SrEu4O5 (I4/m); r2SCAN meta-GGA; magnetization M 2.80 μB/atom
ordered Mg$_{0.75}$Hg$_{0.25}$Te (P$\bar{4}$3m, No. 215); r2SCAN+rVV10; magnetization M 0.00 μB/atom
CaMg$_{26}$Se$_{27}$ (Fm$\bar{3}$m, No. 225); r2SCANh; magnetization M 0.00 μB/atom
Cd$_5$In$_2$Se$_8$ (I$\bar{4}$m2, No. 119); r2SCAN+rVV10; magnetization M 0.00 μB/atom
Sr$_2$Si$_3$ (Cmcm, No. 63); r2SCAN meta-GGA; magnetization M 0.00 μB/atom
TaNbO$_2$N$_2$ (P2$_1$, No. 4); r2SCAN meta-GGA; magnetization M 0.00 μB/atom
strontium thiogallate (SrGa$_2$S$_4$) (Cccm, No. 66); r2SCAN+rVV10; magnetization M 0.00 μB/atom
Sr$_{11}$CaLu$_{24}$O$_{48}$ (Imm2, No. 44); r2SCAN meta-GGA; magnetization M 0.00 μB/atom
Rb16Hg7NiF32 (Pmmm); r2SCAN0 (remark: the magnetic order is undecided); magnetization M 0.04 μB/atom
Sc$_{15}$IrMo$_8$O$_{48}$ (Fmm2, No. 42); r2SCAN meta-GGA; magnetization M 0.00 μB/atom
Ti2N (Fd-3m); r2SCAN meta-GGA; magnetization M 0.00 μB/atom
WAl (Fd$\bar{3}$m, No. 227); r2SCAN meta-GGA; magnetization M 0.00 μB/atom